4H-silicon carbide (P6₃mc), B–P complex (B_C–P_C), polytype 4H, defect charge 0, on two C sites with C–Si distances of 1.89 Å (×4) and 1.88–1.90 Å (×4), respectively / r²SCAN (remark: such values missed their lab check; the frozen core may make Si's shifts 10 to 20% too large) / initial-state shift in Si 2p core-electron binding energy (ΔCEBE) from its perfect-crystal value, for a single atom 1.3 Å from the defect center -0.65 eV / initial-state Si 2p core-level binding-energy shift relative to the perfect crystal, averaged over 2 atoms 2.5 Å from the defect center -0.68 eV / initial-state Si 2p core-level binding-energy shift relative to the perfect crystal, averaged over 2 atoms 2.6 Å from the defect center 0.08 eV / initial-state shift in Si 2p core-electron binding energy (ΔCEBE) from its perfect-crystal value, for a single atom 3.3 Å from the defect center -0.73 eV / initial-state shift in Si 2p core-electron binding energy (ΔCEBE) from its perfect-crystal value, for a single atom 3.5 Å from the defect center 0.07 eV / initial-state shift in Si 2p core-electron binding energy (ΔCEBE) from its perfect-crystal value, for a single atom 4.5 Å from the defect center -0.07 eV